Calculated properties

With DFT-PBEsol, we obtain for randomly placed Al vacancies in Zr3Al in Pm-3m (5.8 per 100 lattice sites, or 23% of the Al sites) a closest Al···Al contact of 4.28 angstrom, a minimum Al–Zr nearest-neighbor distance of 3.00 angstrom and a closest Zr···Zr contact of 2.97 angstrom.